When Ba2AuIn3 [#8] is calculated with DFT (r2SCAN), the N(E) within ~0.2 eV of EF is 0.640 states/eV per atom, the isotropically averaged Drude plasma energy is 2.880 eV and the product of resistivity and electron mean free path, averaged over directions is 24.59 10⁻¹⁶ Ω m².
When WFe2Ni [#123] (at 2.5 GPa) is calculated with AM05, the N(E) within ~0.2 eV of EF is 0.727 states/eV per atom, the average Fermi velocity is 2.793 10⁵ m/s, the spin polarisation near the Fermi level is -52.58 % and the largest local spin magnetic moment μ_spin is 1.110 μB.
When AgAl3 [P21/m] is calculated with HISS (remark: doubtful: the k-mesh, or the interpolation on it, may be too coarse), the N(E) within ~0.2 eV of EF is 0.359 states/eV per atom.
We ran hybrid DFT (HSE06) on Fe2Pd [#227] and found that its N(E) within ~0.2 eV of EF is 0.373 states/eV per atom, its spin polarisation near the Fermi level is -44.67 % and its largest local spin magnetic moment μ_spin is 3.139 μB.
When RuNi2Cu [P-6m2] (-2.25% uniaxial strain along [1-100], other dimensions held) is calculated with DFT (LDA), the N(E) within ~0.2 eV of EF is 1.064 states/eV per atom and the average Fermi velocity is 3.221 10⁵ m/s.
We ran DFT (LDA) on Ti4LiCu [#65] (on the lattice of Zr4LiCu) and found that its N(E) within ~0.2 eV of EF is 0.962 states/eV per atom.
When Ti2GaO [R3m] is calculated with LAK, the N(E) within ~0.2 eV of EF is 0.672 states/eV per atom and the average Fermi velocity is 2.188 10⁵ m/s.
When Zn2Si [#225] is calculated with vdW-DF2, the N(E) within ~0.2 eV of EF is 0.273 states/eV per atom, the average Fermi velocity is 9.862 10⁵ m/s, the GH is 13.26 GPa, the VRH Young's modulus is 36.05 GPa, the elastic tensor component C11 is 57.12 GPa and the elastic tensor component C12 is 35.53 GPa.
We ran LAK on VPt [#123] (+2% biaxial strain in the (001) plane) and found that its N(E) within ~0.2 eV of EF is 0.736 states/eV per atom, its average Fermi velocity is 4.189 10⁵ m/s, its elastic strain energy is 15.28 meV/atom and its half-trace of the in-plane stress tensor (compression negative) is 8.357 GPa.
We ran DFT (PBEsol) on Ga3In2Bi5 [#119] and found that its N(E) within ~0.2 eV of EF is 0.130 states/eV per atom, its GH is 16.12 GPa, its VRH Young's modulus is 42.51 GPa, its elastic tensor component C11 is 62.15 GPa, its elastic tensor component C12 is 23.17 GPa and its elastic tensor component C13 is 31.75 GPa.
We ran mBEEF on Ba2Mg3Ga [#166] and found that its N(E) within ~0.2 eV of EF is 0.821 states/eV per atom.
When TaZrCrRu [#99] is calculated with r2SCAN+rVV10, the N(E) within ~0.2 eV of EF is 0.531 states/eV per atom, the average Fermi velocity is 4.429 10⁵ m/s, the spin polarisation near the Fermi level is -57.23 % and the largest local spin magnetic moment μ_spin is 1.334 μB.
When Ta5ZrC3 [#156] is calculated with AM05, the N(E) within ~0.2 eV of EF is 0.435 states/eV per atom.
When trigonal BaSi2 [#164] (+2.4% uniaxial strain along [0001]) is calculated with rSCAN, the N(E) within ~0.2 eV of EF is 0.255 states/eV per atom and the average Fermi velocity is 5.654 10⁵ m/s.
When Au4GeBi2S [#121] (on the lattice of In4GeBi2S) is calculated with DFT (r2SCAN), the N(E) within ~0.2 eV of EF is 0.683 states/eV per atom.
When VPtS2Se2 [P3m1] is calculated with MS2, the N(E) within ~0.2 eV of EF is 0.379 states/eV per atom, the spin polarisation near the Fermi level is 66.05 % and the largest local spin magnetic moment μ_spin is 1.405 μB.